DFT results

Ag-Rh-Ir-Al compound Ag3Rh3Ir6Al4 [Cm] / r²SCAN / bulk modulus K: 218 GPa
Cr-Fe compound Cr3Fe [P63/mmc] / MEAM (force field) / minimum optical phonon frequency ω_min at the Γ point (imaginary modes negative): 91.98 1/cm
Sc-Hf-Ti-Nb compound ScHfTi5Nb [Amm2] / MACE-MPA-0 (machine-learned potential) / bulk modulus K: 114 GPa
Ba-Ir compound BaIr [Cmcm] / MACE-MPA-0 (machine-learned potential) / relative energy vs. the R-3m polymorph: 28.24 meV per atom
Hf-Zr-Co-Bi compound Hf3Zr3CoBi2 [P-62m] / r²SCAN / volume per atom: 21.6 Å3/atom
Ta-Ru compound Ta5Ru [C2/m] / MACE-MPA-0 (machine-learned potential) / volume per atom: 17.4 Å3/atom
Mn-Fe compound MnFe [P6mm] / PBEsol+DMFT / long-time d-shell moment in the paramagnet (maximum over sites): 3.431 μB / instantaneous d-shell moment (maximum over sites): 3.623 μB
Mg-Cd-Y-Cu compound Mg2CdY3Cu3 [Amm2] / MS-PBEl / theoretical VBM–CBM gap: 0.00 eV